With HSE, we obtain for Na2Li4W3O12 (P-1, No. 2) (remark: doubtful: it includes the strain energy of another functional's geometry) an excess enthalpy over a mechanical mixture of R-3 Li2WO4 and R-3 Na2WO4 of 11.80 meV/atom.